formula	case	theory	remark	result
Re diffusion along the Σ9 (114)[1-10] STGB in bcc Mo	-	RPBE	the same calculation in r2SCAN missed its lab check	energy of substitutional Re above the most favourable Re configuration there 0.00 eV; energy of interstitial or interstitialcy Re above the most favourable Re configuration there 1.48 eV
Re interface diffusion at the Mo(110) ∥ β-Si3N4(0001) CSL interface	15:2 surface unit cells, twist angle 19.5°, in-plane strain in Si3N4 of 3.6% and 1.5%	r2SCAN	this method missed its lab check; an idealized interface	energy of substitutional Re above the most favourable Re configuration there 0.00 eV; energy of the Re_Mo–V_Mo pair relative to the most stable Re state there 0.96 eV; energy of interstitial or interstitialcy Re above the most favourable Re configuration there 0.96 eV